Computed values

Formula  Symmetry  Functional  Remark  Result  lab value
ScIrS3  P2/c  r2SCAN+rVV10  -  formation energy from the elements -1.2 eV per atom  -
WMn2AlC  P4/mmm  r2SCAN  -  net magnetization 0.0 μ_B/atom  -
Sc2TiMn3Si3 (001)  Amm2  r2SCAN  -  E_surf 1.9 J/m^2  -
InSb3  R-3m  r2SCAN+rVV10  -  ρ 6.81 g/cm³; energy relative to competing phases 76 meV/atom; cohesive energy per atom 2.78 eV per atom; electronic DOS g(E_F) 0.43 per eV per atom  -
Ba3Mo2As4  Cm  r2SCAN  -  cell volume per atom 28 Å^3/atom  -
Li10Fe6V(PO4)8  P1  r2SCAN+U  -  formation energy from the elements -2.4 eV per atom  -
Li2Cu4AlAsCl  P4/nmm  r2SCAN  -  ρ 5.14 g/cm³; cohesive energy per atom 3.62 eV per atom; electronic DOS g(E_F) 0.179 per eV per atom  -
LiMnRhO4  P4122  HSE06  -  theoretical min. direct gap 2.72 eV; ρ 5.36 g/cm³; energy relative to competing phases -40 meV/atom  -
ordered Hg0.5Cd0.5O  Pnnm  r2SCAN+rVV10  -  shear modulus G 21 GPa; elastic modulus (E) 59 GPa  -
AgBiTeSe  P3m1  r2SCAN+rVV10  -  cell volume per atom 30 Å^3/atom  -
Ca2RhO5  Pna21  r2SCAN  the magnetic order is undecided  net magnetization 0.4 μ_B/atom  -
TiNb2O4  P1  r2SCAN+U  -  ρ 6.00 g/cm³; energy relative to competing phases 41 meV/atom  -
Eu(SH)Br  P63mc  r2SCAN+rVV10  the magnetic order is undecided  net magnetization 1.8 μ_B/atom  -
anti-PbO-type CoSe  -  r2SCAN+rVV10  -  ρ 6.12 g/cm³; cohesive energy per atom 4.05 eV per atom; electronic DOS g(E_F) 0.52 per eV per atom  CoSe (NiAs type, P63/mmc): density = 7.65 g/cm³; CoSe (P63/mmc): cohesive energy = 721 kJ/mol, or 3.74 eV per atom (heats of formation)
Sr3MgAs6O18I2  P3  r2SCAN+rVV10, harmonic  -  lowest optical phonon frequency ω_opt(Γ) in r2SCAN (< 0 if imaginary) 28 cm⁻¹; highest q = 0 phonon frequency from the analytic part of the r2SCAN dynamical matrix 791 cm⁻¹; lowest wavenumber of the cell-doubling phonons calculated with r2SCAN (negative if imaginary) 9 cm⁻¹; r2SCAN most negative phonon frequency (0 if no imaginary modes) 0 cm⁻¹; highest r2SCAN phonon frequency 793 cm⁻¹; average phonon frequency (r2SCAN) 403 cm⁻¹  -
Zr2TaTc4C3  I4/mmm  r2SCAN  the magnetic order is undecided  largest local moment 0.21 μB; magnetization 0.03 T; abs(P(E_F)) 30 %; min(E_non-FM) − E_FM 2.8 meV per magnetic atom  -